DFT results

According to r2SCAN on HSE06 geometries, a carbon-on-aluminum substitution next to a gallium-on-aluminum substitution in α-aluminum(III) oxide (#167) (charge +2, spin 1/2, about C1 symmetry, nucleus: O with 4 Al at 1.88 to 2.04 Å, 2.43 Å from the atom with the most spin) (remark: in a test radical the isotropic part was over 25% off the all-electron value) has an isotropic ¹⁷O hyperfine coupling a of -32.2 MHz and an axial ¹⁷O hyperfine coupling b (A∥ = a + 2b) of -31.8 MHz.